First-principles data

compound & case & theory & remark & vertical emission energy if radiative (electron capture at charge +2) [eV] & vertical photoionization energy (electron release from charge +1) [eV] \\
\hline
monoclinic hafnium oxide & vacancy on the O sublattice, at the O site with 3 Hf neighbors (average distance 2.08 Å), spin moment 0 μB in the +2 charge state and 1 μB in the +1 charge state & r2SCAN & such energies were too low in their lab check & 0.56 & 2.94 \\